Simulation summary

Compound; System; Theory; Remark; Charge-state 0 formation energy measured from the as-built neutral site [eV]
a regular Si atom (as a self-trapping site) near the interface of La-doped HfO2/SiO2 on Si(001); 1.6 Å into the amorphous SiO2 from interface 2, the first interface of SiO2 with HfO2, at a site bonded to 4 O, Fermi level at the VBM of Si; r²SCAN; "one site in one model; not checked against measurements"; 0.00
a regular O atom (as a self-trapping site) near the interface of SiO2 on the polar faces of 4H-SiC (model 3); 1.0 Å into the amorphous SiO2 from interface 1, the Si face, (0001), of 4H-SiC against SiO2, at a site bonded to 2 Si, Fermi level at the VBM of 4H-SiC; HISS; "one site in one model; not checked against measurements"; 0.00